First-principles data

[r2SCAN meta-GGA] AlTi3N4 in No. 221, neutral titanium vacancy (V_{Ti}), in the titanium-rich limit: formation energy = 2.28 eV
[r2SCAN meta-GGA] Ba2SrWO6 in No. 87, (001) surface plane, O-terminated, with 2 Ba beneath, from the bulk band edges: CBM depth below vacuum = 0.95 eV